Simulation summary

RbLiRhF6 (P312, trigonal) | DFT (r2SCAN) | magnetic moment 0.11 μB/atom
TaCo2 (Fd-3m, cubic), under an applied pressure of 12 GPa | DFT (r2SCAN) | magnetic moment 1.01 μB/atom